DFT results

r2SCAN+rVV10 gives AuSeO$_3$(001) surface [No. 2] (terminated by a half-occupied layer of Au, with O beneath) a calculated gap at face of 1.39 eV.

r²SCAN predicts that Cs$_2$HfF$_6$(01$\bar{1}$1) surface [No. 164] (terminated by 2 F, with F beneath) has a calculated gap at face of 8.09 eV.

r2SCAN+U predicts that the monoclinic KNiGa2(PO4)3·2H2O(0 0 1) surface [#15] (outermost layer O, subsurface half a plane of H and OH) has a calculated gap at face of 3.18 eV.

r2SCAN+rVV10 gives Ba$_4$WN$_4$Cl$_2$(101) surface [No. 11] (terminated by Cl (out of BaCl), with a half-occupied layer of Ba, Ba (out of BaCl) and BaN$_2$Cl beneath) a calculated gap at face of 2.11 eV.

r²SCAN predicts that the (210) surface of rock-salt NaCl [Fm-3m] (ending in half a plane of NaCl over NaCl) has a calculated gap at face of 5.61 eV.

r2SCAN+rVV10 predicts that AuPS$_4$(110) surface [No. 2] (S-terminated, with S and S beneath) has a calculated gap at face of 1.15 eV.

r²SCAN predicts that the (100) surface of La2SiO5 [P21/c] (ending in O over La) has a calculated gap at face of 4.06 eV.

r2SCAN+rVV10 predicts that Bi$_3$SbTe$_6$(10$\bar{1}$) surface [No. 11] (Te-terminated, with Bi beneath) has a calculated gap at face of 0.75 eV.

r²SCAN predicts that Al(IO$_3$)$_3$(11$\bar{2}$0) surface [No. 173] (terminated by a half-occupied layer of Al, with O beneath) has a calculated gap at face of 2.96 eV.

r²SCAN predicts that a (100) slab of ruarsite (RuAsS) (S-terminated, with Ru beneath) has a calculated gap at face of 0.00 eV.

r2SCAN+U gives CrSb(PO$_4$)$_2$(010) surface [No. 11] (terminated by 2 O, with CrSbP$_2$O$_4$ beneath) a calculated gap at face of 2.27 eV.

r2SCAN+U gives the (0001) surface of NiPtF6 [R-3] (ending in half a plane of Ni over 3 F) a calculated gap at face of 1.46 eV.

r²SCAN predicts that beta-ZnC$_2$O$_4$(011) surface (O-terminated, with O and C beneath) has a calculated gap at face of 2.96 eV.

r²SCAN gives pyrochlore Y$_2$Ti$_2$O$_7$(110) surface (terminated by a half-occupied layer of YTi, with 2 O beneath) a calculated gap at face of 3.07 eV.

r²SCAN predicts that the (001) surface of GeS2 [I-42d] (ending in half a plane of Ge over 2 S) has a calculated gap at face of 2.40 eV.

r2SCAN+U gives the (100) surface of BaNd2NiO5 [Immm] (ending in BaNd2NiO5 over BaNd2NiO5) (remark: 4f levels left out) a calculated gap at face of 2.49 eV.

r²SCAN gives the (110) surface of Sr2RhF8 [C2/m] (ending in F over Sr) a calculated gap at face of 0.45 eV.

r²SCAN gives the (101) surface of Cu2FeSnS4 [I-42m] (ending in half a plane of Sn over S) a calculated gap at face of 0.34 eV.

r²SCAN gives Be$_2$SeS(102) surface [No. 122] (Be$_2$SeS-terminated, with Be$_2$SeS beneath) a calculated gap at face of 2.96 eV.

r2SCAN+rVV10 predicts that the (010) surface of Ba2Ge2Te5 [Pna21] (ending in Te over GeTe, Te and Te) has a calculated gap at face of 0.74 eV.

r2SCAN+U+rVV10 predicts that CsFeCl$_4$(001) surface [No. 62] (Cl-terminated, with Cl and CsCl$_2$ beneath) has a calculated gap at face of 2.61 eV.

r²SCAN predicts that the (001) surface of iridarsenite (IrAs2) [P21/c] (ending in As over As and Ir) has a calculated gap at face of 0.00 eV.

r2SCAN+rVV10 predicts that Ba$_2$TiS$_4$(100) surface [No. 62] (Ba-terminated, with 2 S, S, Ti and BaS beneath) has a calculated gap at face of 2.02 eV.

r²SCAN predicts that a (110) slab of topaz (Al$_2$SiO$_4$F$_2$) (terminated by a half-occupied layer of O, with Al, O, O, SiF$_2$, AlO, AlO, SiF$_2$, O, O, Al, 2 O and Al beneath) has a calculated gap at face of 5.55 eV.